First-principles data

r2SCAN+rVV10 run on BiGdSr (space group I4/mmm) finished: mass per unit volume = 7.29 g/cm³, decomposition energy (negative if stable) = 9 meV per atom, cohesive energy per atom = 3.83 eV atom⁻¹, density of states at the Fermi energy = 0.52 per eV per atom